{"formula": "Ca2HfZrP4", "sg": "P2/m", "xc": "r²SCAN", "imaginary part of the interband dielectric function at 0.5 eV": 1.3, "imaginary part of the interband dielectric function at 0.75 eV": 0.41, "imaginary part of the interband dielectric function at 1 eV": 4.8, "imaginary part of the interband dielectric function at 1.25 eV": 18, "imaginary part of the interband dielectric function at 1.5 eV": 20, "imaginary part of the interband dielectric function at 2 eV": 15}
{"formula": "ScZn₃", "sg": "Cmcm", "xc": "r²SCAN", "imaginary part of the interband dielectric function at 3 eV": 10, "imaginary part of the interband dielectric function at 5 eV": 11}
{"formula": "BaPdS₃Sc", "sg": "Cmcm", "xc": "r²SCAN", "imaginary part of the interband dielectric function at 3 eV": 6.8, "imaginary part of the interband dielectric function at 5 eV": 7.4}
{"formula": "Al₃Mg₂Zn", "sg": "Cm", "xc": "r²SCAN", "imaginary part of the interband dielectric function at 0.5 eV": 16, "imaginary part of the interband dielectric function at 0.75 eV": 22, "imaginary part of the interband dielectric function at 1 eV": 32, "imaginary part of the interband dielectric function at 1.25 eV": 36, "imaginary part of the interband dielectric function at 1.5 eV": 57, "imaginary part of the interband dielectric function at 2 eV": 57}
{"formula": "TaW", "sg": "Cmmm", "xc": "r²SCAN", "imaginary part of the interband dielectric function at 3 eV": 18, "imaginary part of the interband dielectric function at 5 eV": 16}
{"formula": "Ag₄S₄Te", "sg": "I4/m", "xc": "r²SCAN", "imaginary part of the interband dielectric function at 3 eV": 8.0, "imaginary part of the interband dielectric function at 5 eV": 4.6}
{"formula": "RhSiY₂", "sg": "Amm2", "xc": "r²SCAN", "imaginary part of the interband dielectric function at 3 eV": 9.7, "imaginary part of the interband dielectric function at 5 eV": 6.5}
{"formula": "Au₂IrY₅", "sg": "Pbam", "xc": "r²SCAN", "imaginary part of the interband dielectric function at 0.5 eV": 75, "imaginary part of the interband dielectric function at 0.75 eV": 46, "imaginary part of the interband dielectric function at 1 eV": 31, "imaginary part of the interband dielectric function at 1.25 eV": 23, "imaginary part of the interband dielectric function at 1.5 eV": 20, "imaginary part of the interband dielectric function at 2 eV": 15}